Calculations on ScMg$_2$Zr (P4/mmm, no. 123) with r2SCAN yield a Bader volume averaged over Sc sites of 17.5 Å^3, a Bader volume averaged over Mg sites of 11.3 Å^3 and a Bader volume averaged over Zr sites of 44.4 Å^3.
With r2SCAN, we obtain for Nd$_3$FeGaS$_7$ (P6$_3$, no. 173) a net moment of the non-4f electrons of 0.00 μB per formula unit.
With r2SCAN, we obtain for Sc2Zr4Sn3C3 (C2/c) an E$_F$-referenced center of mass of the occupied Sn 5p partial DOS of -2.75 eV, a C 2p PDOS per atom integrated over occupied states of 3.3 and an E$_F$-referenced center of mass of the occupied C 2p partial DOS of -3.00 eV.
Calculations on La$_2$Cu$_4$AgGe$_3$ (P$\bar{4}$m2, no. 115) with r2SCAN yield a plasma frequency of 4.11 eV, a Fermi-surface rms average of v$_F$ of 6.03 ×10⁵ m/s, a product of resistivity and mean free path of 19.1 ×10⁻¹⁶ Ω m², a minimum unscreened plasma frequency of 3.18 eV, a maximum plasma frequency of 4.50 eV and a ρ × λ (best axis) of 16.5 ×10⁻¹⁶ Ω m².
Calculations on Mg$_3$Pt$_2$Ag (P4/mmm, no. 123) with r2SCAN yield a second-order elastic constant C$_{11}$ of 163 GPa, a second-order elastic constant C$_{12}$ of 65.5 GPa, a second-order elastic constant C$_{13}$ of 89.2 GPa, a second-order elastic constant C$_{33}$ of 111 GPa, a second-order elastic constant C$_{44}$ of 69.5 GPa and a second-order elastic constant C$_{66}$ of 52.6 GPa.
With r2SCAN+rVV10, we obtain for Sr$_2$Ca$_3$Sb$_4$ (P2$_1$/c, no. 14) a hole effective mass at 18° from the a axis of 0.36 m₀, a hole effective mass m$_h$* at 18° from the (001) normal of 1.2 m₀ and a hole effective mass along the b axis of 1.3 m₀.
With r2SCAN+rVV10, we obtain for Cs$_3$Dy$_2$ScTe$_6$ (C2/m, no. 12) a V/N of 38 A^3/atom.
Calculations on Rh$_2$Sn$_3$ (P6$_3$/mmc, no. 194) with r2SCAN yield a Fermi-level density of states of 0.33 per eV per atom.
Calculations on NbRu$_3$Al$_2$ (P4/mmm, no. 123) with r2SCAN yield an average interband ε₂ between 800 and 2500 nm of 9.8.
Calculations on Ti12AuGa3 (Pmmm) with r2SCAN yield a magnetic moment of 0.0 Bohr magnetons per atom.
With HSE06, we obtain for AuSc$_4$N$_3$ (P6$_3$/mmc, no. 194) a calculated VBM–CBM gap of 0.0 eV.
With r2SCAN, we obtain for AgCo$_3$Pd$_2$Se$_8$ (R3m, no. 160) a plasma frequency of 2.56 eV, a Fermi-surface rms average of v$_F$ of 3.19 ×10⁵ m/s, a product of resistivity and mean free path of 25.2 ×10⁻¹⁶ Ω m², a minimum unscreened plasma frequency of 2.40 eV, a maximum plasma frequency of 2.86 eV and a ρ × λ (best axis) of 22.6 ×10⁻¹⁶ Ω m².
With HSE06, we obtain for CsRb$_6$KO (P1, no. 1) a calculated VBM–CBM gap of 0.0 eV.
Calculations on RbZn$_2$(SeO$_3$)$_2$(OH) (P$\bar{1}$, no. 2) with r2SCAN yield a mean Bader charge on rubidium atoms of 0.90 e, a mean Bader charge on zinc atoms of 1.36 e, a mean Bader charge on hydrogen atoms of 0.60 e, a mean Bader charge on selenium atoms of 2.05 e and a mean Bader charge on oxygen atoms of -1.19 e.
Calculations on Mg4(CN2)N2 (Pnma) with GW (G₀W₀@r2SCAN) yield a calculated smallest valence-to-conduction band separation at the same k-point of 3.86 eV, a quasiparticle renormalization factor Z at the VBM of 0.77 and a spectral weight of the quasiparticle peak at the CBM of 0.82.
Calculations on RbNdSnBr$_6$ (P312, no. 149) with r2SCAN+rVV10 yield a Br 4p PDOS per atom integrated over occupied states of 5.4 and a centre of gravity of the occupied Br 4p states with respect to the top of the valence band of -2.06 eV.
With r2SCAN, we obtain for Na$_3$Al(PO$_4$)$_2$ (C2/m, no. 12) an enthalpy of formation of -2.6 eV/atom.
Calculations on ZnTeO$_4$ (C2/c, no. 15) with r2SCAN yield a Bader volume averaged over Zn sites of 10.8 Å^3, a Bader volume averaged over Te sites of 8.8 Å^3 and a Bader volume averaged over O sites of 15.0 Å^3.
With r2SCAN+U+rVV10, we obtain for CrVI$_4$ (P$\bar{1}$, no. 2) a valence band DOS mass of 4.1 m₀, a valence band effective density of states N$_v$ at 300 K of 2.1e+20 per cm³ and a valence-band separation E$_{v1}$ − E$_{v2}$ within the VBM spin channel of 0.07 eV.
Calculations on Y2Au3Ga5 (P-4m2) with r2SCAN yield a mean Bader charge on yttrium atoms of 1.78 e, a mean Bader charge on gold atoms of -1.39 e and a mean Bader charge on gallium atoms of 0.12 e.
With r2SCAN, we obtain for Li$_3$Zn$_2$Sn$_4$ (P6$_3$/mmc, no. 194) a 3d-projected local density of states at the Fermi level per eV per zinc atom of 0.010, a 5s-projected local density of states at the Fermi level per eV per tin atom of 0.018 and a 5p-projected local density of states at the Fermi level per eV per tin atom of 0.36.
Calculations on PbHoCuSe$_3$ (Pnma, no. 62) with r2SCAN yield an enthalpy of formation of -1.2 eV/atom.
With r2SCAN, we obtain for Cu2NiSn3S8 (R-3m) a Sn 5p PDOS per atom integrated over occupied states of 2.0, a S 3p PDOS per atom integrated over occupied states of 4.7 and a centre of gravity of the occupied S 3p states with respect to the top of the valence band of -3.38 eV.
With r2SCAN, we obtain for Sr(OH)Cl (P6$_3$mc, no. 186) a dE_g/dP of 82.1 meV/GPa, a calculated slope of E$_g$ versus the natural logarithm of volume of -3.25 eV, a calculated a$_V$ (lowest direct gap) of -3.65 eV and a bulk modulus −V(∂P/∂V) of 39.6 GPa.